Formula & Theory & Remark & Activation barrier from the adsorbed reactant [eV] \\
\hline
MoOF* dissociation to MoF* + O* at the (321) surface of molybdenum & RPBE//rev-vdW-DF2 & - & 0.36 \\
decomposition of surface-bound Ru(cyclo-CH$_{2}$CHCHCHCHCH)(CO)$_{3}$ to adsorbed Ru(CO)$_{3}$ and adsorbed cyclo-CH$_{2}$CHCHCHCHCH on ruthenium (10-15) & optB88-vdW//rev-vdW-DF2 & the same calculation in rev-vdW-DF2 missed its lab check & 0.32 \\